Calculated properties

| Formula | Case | Method | Remark | Result |
|---|---|---|---|---|
| amorphous In-Ga oxide (In:Ga = 1:5) | O atom (bonded to 3 Ga; 2.53 Å from the defect) at an O vacancy holding two H (charge 0; as two H on metals; the missing O was bonded to 3 Ga; nearest metals Ga at 1.9 Å, Ga at 1.9 Å, Ga at 2.1 Å, Ga at 3.1 Å and Ga at 3.6 Å) | LAK on r2SCAN geometries | such values missed their lab check; a learned potential made the glass | ¹⁷O quadrupole coupling constant (C_Q) 4.91 MHz |
| a-In–Ga–Zn–O with cation ratio In:Ga:Zn = 1:3:6 | O atom (bonded to 1 In and 3 Zn; 2.99 Å from the defect) at an O vacancy with one H 4.2 Å away (charge -1; as H on metal; the missing O was bonded to 1 Ga and 3 Zn; the metals nearest to the vacant site are Zn at 1.4 Å, Zn at 1.4 Å, Zn at 1.6 Å, Zn at 3.4 Å and Zn at 3.4 Å) | LAK on r2SCAN geometries | such values missed their lab check; a learned potential made the glass; metals trap two of the electrons, and in HSE06 such forms are almost never as stable as charge +1; the sign means little, as η is near 1 | ¹⁷O quadrupole coupling constant (C_Q) -1.78 MHz |
| amorphous Ga2O3 | O atom (bonded to 3 Ga; 3.19 Å from the defect) at interstitial H (charge +1; as a hydroxyl; nearest metals Ga at 2.4 Å, Ga at 2.5 Å, Ga at 2.7 Å, Ga at 3.0 Å and Ga at 3.5 Å) | LAK on r2SCAN geometries | such values missed their lab check; a learned potential made the glass; includes a lasting rearrangement of the glass | ¹⁷O quadrupole coupling constant (C_Q) 5.46 MHz |
| gallium zinc oxide (amorphous, 2 Ga per 1 Zn) | O atom (bonded to 2 Ga and 1 Zn; 2.66 Å from the defect) at an O vacancy holding two H (charge 0; as two H on metals; the missing O was bonded to 2 Ga and 1 Zn; nearest metals Ga at 1.7 Å, Ga at 1.9 Å, Zn at 2.0 Å, Zn at 3.0 Å and Ga at 3.1 Å) | r2SCAN | such values missed their lab check; a learned potential made the glass | ¹⁷O quadrupole coupling constant (C_Q) 5.33 MHz; quadrupolar asymmetry 0.51 |
| a-In–Ga–Zn–O with cation ratio In:Ga:Zn = 2:3:1 | O atom (bonded to 2 In and 1 Ga at 1.81 to 2.18 Å), quenched sample no. 8, free of defects | r2SCAN | such values missed their lab check; a learned potential made the glass | ¹⁷O quadrupole coupling constant (C_Q) 5.52 MHz; quadrupolar asymmetry 0.31 |
| a-In–Ga–Zn–O with cation ratio In:Ga:Zn = 4:1:1 | O atom (bonded to 3 In; 3.09 Å from the defect) at an O vacancy with one H 2.9 Å away (charge -1; as H on metal; the missing O was bonded to 3 In and 1 Zn; the metals nearest to the vacant site are In at 1.9 Å, In at 2.1 Å, Zn at 2.2 Å, In at 2.2 Å and In at 3.6 Å) | HSE06 on r2SCAN geometries | such values missed their lab check; a learned potential made the glass; it may ionize in a larger cell; metals trap two of the electrons, and in HSE06 such forms are almost never as stable as charge +1 | ¹⁷O quadrupole coupling constant (C_Q) 5.23 MHz |
| a-In–Ga–Zn–O with cation ratio In:Ga:Zn = 1:3:2 | O atom (bonded to 2 Ga and 1 Zn; 2.91 Å from the defect) at interstitial H (charge +1; as a hydroxyl; nearest metals Ga at 2.4 Å, Zn at 2.6 Å, In at 3.0 Å, Ga at 3.1 Å and Zn at 3.3 Å) | r2SCAN | such values missed their lab check; a learned potential made the glass | ¹⁷O quadrupole coupling constant (C_Q) 5.07 MHz; quadrupolar asymmetry 0.82 |
| amorphous In-Zn oxide (In:Zn = 2:1) | O atom (bonded to 2 In and 2 Zn; to 2 In and 1 Zn without the defect; 3.12 Å from the defect) at interstitial H (charge -1; as H on metal; nearest metals Zn at 1.6 Å, Zn at 2.2 Å, Zn at 2.7 Å, In at 2.8 Å and Zn at 3.0 Å) | r2SCAN | such values missed their lab check; a learned potential made the glass; usually not the lowest form at this charge; includes a lasting rearrangement of the glass | ¹⁷O quadrupole coupling constant (C_Q) 3.91 MHz; quadrupolar asymmetry 0.45 |
| a-In–Ga–Zn–O with cation ratio In:Ga:Zn = 1:4:1 | O atom (bonded to 3 In and 1 Ga; 2.94 Å from the defect) at interstitial H (charge -1; as a hydroxyl; nearest metals Ga at 2.5 Å, Zn at 2.7 Å, In at 2.7 Å, Ga at 3.0 Å and In at 3.0 Å) | LAK on r2SCAN geometries | such values missed their lab check; a learned potential made the glass; it may ionize in a larger cell; metals trap two of the electrons, and in HSE06 such forms are almost never as stable as charge +1; includes a lasting rearrangement of the glass | ¹⁷O quadrupole coupling constant (C_Q) -2.28 MHz |
| indium gallium oxide (amorphous, 1 In per 1 Ga) | O atom (bonded to 1 In and 2 Ga; to 2 In and 2 Ga without the defect; 2.51 Å from the defect) at an O vacancy (charge +2; the missing O was bonded to 3 In and 1 Ga; nearest metals In at 2.3 Å, Ga at 2.4 Å, In at 2.6 Å, In at 2.8 Å and In at 3.8 Å) | LAK on r2SCAN geometries | such values missed their lab check; a learned potential made the glass | ¹⁷O quadrupole coupling constant (C_Q) 3.61 MHz |
| indium gallium oxide (amorphous, 2 In per 1 Ga) | O atom (bonded to 3 In and 1 Ga; 1.79 Å from the defect) at an O vacancy (charge +2; the missing O was bonded to 4 In; nearest metals In at 2.1 Å, In at 2.2 Å, In at 2.4 Å, In at 2.7 Å and In at 3.2 Å) | HSE06 on r2SCAN geometries | such values missed their lab check; a learned potential made the glass | ¹⁷O quadrupole coupling constant (C_Q) 2.27 MHz |
| amorphous Ga-Zn oxide (Ga:Zn = 5:1) | O atom (bonded to 2 Ga and 1 Zn at 1.80 to 1.99 Å), defect-free, quenched sample 3 | HSE06 on r2SCAN geometries | such values missed their lab check; a learned potential made the glass | ¹⁷O quadrupole coupling constant (C_Q) 5.19 MHz |
| non-crystalline InGaZnO4 formed by cooling at 3 kelvin per picosecond | O atom (bonded to 1 In and 2 Ga; 3.45 Å from the defect) at interstitial H (charge -1; as a hydroxyl; nearest metals Zn at 2.5 Å, In at 2.5 Å, Zn at 2.5 Å, In at 2.6 Å and Zn at 2.6 Å) | r2SCAN | such values missed their lab check; a learned potential made the glass; it may ionize in a larger cell; metals trap two of the electrons, and in HSE06 such forms are almost never as stable as charge +1; includes a lasting rearrangement of the glass | ¹⁷O quadrupole coupling constant (C_Q) 4.99 MHz; quadrupolar asymmetry 0.88 |
| a-In–Ga–Zn–O with cation ratio In:Ga:Zn = 2:1:2 | O atom (bonded to 2 In, 1 Ga and 1 Zn; 3.81 Å from the defect) at interstitial H (charge -1; as a hydroxyl; nearest metals In at 2.7 Å, Zn at 2.7 Å, Zn at 2.7 Å, Ga at 2.9 Å and Zn at 3.0 Å) | HSE06 on r2SCAN geometries | such values missed their lab check; a learned potential made the glass; metals trap two of the electrons, and in HSE06 such forms are almost never as stable as charge +1; includes a lasting rearrangement of the glass | ¹⁷O quadrupole coupling constant (C_Q) -2.33 MHz |
| a-In–Ga–Zn–O with cation ratio In:Ga:Zn = 3:2:1 | O atom (bonded to 1 In and 2 Ga at 1.83 to 2.13 Å), quenched sample no. 6, free of defects | r2SCAN | such values missed their lab check; a learned potential made the glass | ¹⁷O quadrupole coupling constant (C_Q) 5.71 MHz; quadrupolar asymmetry 0.07 |
| indium zinc oxide (amorphous, 1 In per 5 Zn) | O atom (of a hydroxyl; neighbours Zn at 2.03 Å (which has 4 O), In at 2.24 Å (6 O), In at 2.26 Å (5 O); H at 1.011 Å; 1.01 Å from the defect) at interstitial H (charge +1; as a hydroxyl; nearest metals Zn at 2.3 Å, Zn at 2.4 Å, In at 2.5 Å, In at 2.7 Å and Zn at 2.9 Å) | HSE06 on r2SCAN geometries | such values missed their lab check; a learned potential made the glass | ¹⁷O quadrupole coupling constant (C_Q) -3.62 MHz; quadrupolar asymmetry 0.27 |